compound; space group; method; remark; ρ_calc [g/cm3]
CrFe3B2; Fmm2; r2SCAN; -; 7.27
NiCuCaF6; P42nm, no. 102; r²SCAN+U; -; 4.06
VCoRb2S4; Fddd, no. 70; r²SCAN+rVV10; -; 3.28
BaMg2Ti2O7; Imm2; r2SCAN; -; 4.75
Sn4Cu4YLa; P4mm, no. 99; r2SCAN; -; 7.61
Ni3AsS; Pmc21, no. 26; r2SCAN; elastically unstable; 6.83
V3Mn2Ca3O12; Ia-3d, no. 230; r²SCAN+U; -; 3.89
Bi4CuRh3Sr2; P-4m2, no. 115; r²SCAN+rVV10; -; 9.60